First-principles data

Q: What does mBEEF give for rhombohedral VGaS2 (space group R-3m, #166) (remark: doubtful: it includes the strain energy of another functional's geometry)?
A: The formation energy from the elements is -0.6 eV/atom.